Simulation summary

Compound & Symmetry & Theory & Width of the photon-energy range with hyperbolic dispersion [eV] & Average interband contribution to Im(ε) in the 800–2500 nm range \\
\hline
Au$_{7}$Ca$_{3}$Si$_{2}$ & P2/m, No. 10 & r2SCAN meta-GGA & 0.00 & 24 \\
Sc2ZnS & Cmcm & r2SCAN meta-GGA & 0.00 & 35 \\
La2Pd3Sn2 & C2/m & r2SCAN meta-GGA & 0.00 & 32 \\
Ti$_{8}$SrS$_{16}$ & P$\bar{3}$m1, No. 164 & r2SCAN+rVV10 & 0.20 & 4.4 \\
AlCu$_{2}$PtSc$_{4}$ & R$\bar{3}$m, No. 166 & r2SCAN meta-GGA & 0.00 & 30 \\
Ga$_{16}$Cu$_{3}$Sc$_{4}$ & P4/mmm, No. 123 & r2SCAN meta-GGA & 0.00 & 56 \\
Sr4Mg3Rh2 & C2/m & r2SCAN meta-GGA & 0.00 & 29 \\
ordered NbW$_{1.5}$Mo$_{1.5}$ & Immm, No. 71 & r2SCAN meta-GGA & 0.00 & 28 \\